First-principles data

orthorhombic ordered Hf0.25Zr0.25Ti0.5N in Pmmm was studied in GGA-PBEsol (remark: without LO-TO splitting), where its ω_max(Γ) equals 625 cm⁻¹. Within HSE, orthorhombic ordered In0.25Al0.75N in Amm2 is found to have a calculated min. direct gap of 3.176 eV.